Simulation summary

compound, symmetry, system, functional, formation energy with Fermi level in mid gap [eV]
CsHoZnTe3, Cmcm, "Li on Zn's site, in the growth that favours it most", r2SCAN+rVV10 with HSE06 band edges, -0.43